Simulation summary

a free-standing (100) film of 6 cation layers cut from polar orthorhombic (Pca21) ZrO2 (polar axis c, 1×2 cell, bare, doped with 1 Al for Zr and 1 interstitial H per 51 Å² cell, dopants in the second cation layer) was studied in r2SCAN+rVV10 (remark: this method missed its lab check; the doped film is only metastable; the doped film is only metastable with the dopants in the middle), where its energy of segregation from the centre of the film (negative if exothermic) equals -0.308 eV per Al.

a vacuum-separated HfO2 (001) slab containing 6 cation planes and constructed from the non-centrosymmetric orthorhombic structure (space group Pca2_1) (polar axis c, 1×2 cell, with 2 × (OH⁻ added on the positive face and H⁺ added on the negative face), doped with 2 Al for Hf and 1 O vacancy per 52 Å² cell, dopants in the outermost cation layer at the polarization's positive face) was studied in r2SCAN+rVV10 (remark: this method missed its lab check; includes a lasting rearrangement of the host; the doped film is only metastable with the dopants in the middle), where its energy of segregation from the centre of the film (negative if exothermic) equals -0.883 eV per Al.